Computed values

Q: What does r2SCAN+rVV10 give for the (210) facet of B2 TaMo?
A: The work function Φ is 4.16 eV.

Task: estimate the r2SCAN+rVV10 result for Ca2Hf7O16 [R-3].
Answer: mass density 8.71 g/cm^3, formation energy with respect to competing phases 5 meV per atom and atomization energy per atom 7.67 eV per atom
As measured, it has a density of 8.346 g/cm³ (powder).

Task: estimate the DFT (r2SCAN) result for CaMnC [#134].
Answer: magnetic moment per atom 0.00 Bohr magnetons per atom

Task: estimate the DFT (r2SCAN) result for CoPd15Se32 [#2].
Answer: bulk modulus B_0 54 GPa